Computed values

Crystal  Case  Theory  Spin multiplicity of the ground state
gaseous IrI(CO)3⁺  cation of: tricarbonyliodoiridium  ωB97M-V//ωB97X-D3(BJ)  2